Simulation summary

We ran DFT (PBE) on R8 germanium (R3̄, No. 148) (+2.4% (0001) biaxial strain) and found that its strain component in the direction normal to (0001) is -1.418 %.

We ran rev-vdW-DF2 on PbZnNCl (P3m1, No. 156) (-1.5% (0001) biaxial strain) and found that its strain component in the direction normal to (0001) is 0.660 %.

We ran DFT-LDA on SrZrN₂ (R3̄m, No. 166) (-0.8% (0001) biaxial strain) and found that its strain component in the direction normal to (0001) is 0.368 %.

We ran DFT (PBEsol) on ordered Ge₀.₇₅Sn₀.₂₅ (P3̄m1, No. 164) (-0.8% (0001) biaxial strain) and found that its strain component in the direction normal to (0001) is 0.298 %.

When Ge2SbAlSe5 (P3m1) (-1.6% biaxial strain in the (0001) plane) is calculated with rev-vdW-DF2, the strain component in the direction normal to (0001) is 1.401 %.

When In₃GaSe₃S (P3m1, No. 156) (+1.2% (0001) biaxial strain) is calculated with PBE+D3(BJ), the strain component in the direction normal to (0001) is -0.759 %.

When Ti2NbTa2C5 (R3m) (-0.5% biaxial strain in the (0001) plane) is calculated with DFT (PBE), the strain component in the direction normal to (0001) is 0.318 %.

We ran DFT (PBEsol) on GeSi₂ (P3̄m1, No. 164) (+2% (0001) biaxial strain) and found that its strain component in the direction normal to (0001) is -0.789 %.

We ran DFT (PBEsol) on InAlPSb (R3m, No. 160) (+2.4% (0001) biaxial strain) and found that its strain component in the direction normal to (0001) is -1.337 %.

We ran DFT (PBEsol) on In₄Al₃P₃As₄ (R3m, No. 160) (-0.5% (0001) biaxial strain) and found that its strain component in the direction normal to (0001) is 0.290 %.

We ran DFT (PBEsol) on CrNbCSi (R3m, No. 160) (+1% (0001) biaxial strain) and found that its strain component in the direction normal to (0001) is -0.885 %.

We ran DFT (PBE) on CSi3 (R3m) (+2.4% biaxial strain in the (0001) plane) and found that its strain component in the direction normal to (0001) is -1.177 %.